{"formula": "MgAu4", "sg": "I4/m", "xc": "r²SCAN", "interband ε2 (0.5 eV)": 37, "interband ε2 (0.75 eV)": 30, "interband ε2 (1 eV)": 41, "interband ε2 (1.25 eV)": 18, "interband ε2 (1.5 eV)": 12, "interband ε2 (2 eV)": 6.9}
{"formula": "ordered ScCd0.2Zn0.8", "sg": "P4/mmm", "xc": "r²SCAN", "interband ε2 (0.5 eV)": 19, "interband ε2 (0.75 eV)": 6.0, "interband ε2 (1 eV)": 7.6, "interband ε2 (1.25 eV)": 19, "interband ε2 (1.5 eV)": 22, "interband ε2 (2 eV)": 16}